With r²SCAN, we obtain for CaCo3Cu5 (P2/m) (remark: the magnetic order is undecided) a maximum local magnetic moment of 2.11 Bohr magnetons, a μ_0M_s of 0.54 T, an absolute DOS spin polarization at E<sub>F</sub> of 44 % and a ferromagnetic stabilization energy relative to the lowest competing magnetic order of 0.0 meV per magnetic atom.